Simulation summary

Crystal & Case & Theory & Remark & Shortest Mg-Ru distance from the solute [Å] & Shortest Mg-Si distance from the solute [Å] & Mg solute charge from Bader analysis [e] & Site volume of the Mg solute from Voronoi tessellation [Å^3] \\
\hline
substitutional Mg on the Co site at the coincidence-site interface of Si-terminated CoSi2(111) and elemental Ru(0001) & most stable solute site, one solute atom every 0.86 nm², 7:13 match of surface cells, rotated 5.2°, Ru strained 2% and 2% in-plane & DFT (r2SCAN) & an idealized interface, with no sites tried inside the Ru & 2.70 & 2.72 & 1.58 & 16.5 \\